DFT results

Task: estimate the GGA-PBEsol result for LiLaZn4Ge4 (space group P4mm).
Answer: length of lattice vector a 4.229 angstrom, c 10.50 angstrom, crystal density 6.169 g cm⁻³, average nearest-neighbor distance 2.604 angstrom, shortest Ge–neighbor distance in the first coordination shell 2.380 angstrom and maximum distance from Ge to its first-shell neighbors 2.601 angstrom